Computed values

Within HISS, Si substituting for C close to the interface between SiO2 and 4H-SiC(11-20) (interface 1, 2.0 Å deep in SiC (4H polytype), site with Si coordination number 4) (remark: one site in one model; one charge is only metastable; includes a wider rearrangement of the stack; the same calculation in HSE06 missed its lab check) is found to have an ε(-1/-2) − E_VBM, 4H-SiC of 3.91 eV.